Calculated properties

Formula, Space group, Functional, Remark, net spin moment [μB per atom]
Mg2Cr2S5, Pmc21, r²SCAN+rVV10, the magnetic order is undecided, 0.67
Si₂S₅, No. 1, r²SCAN+rVV10, -, 0.00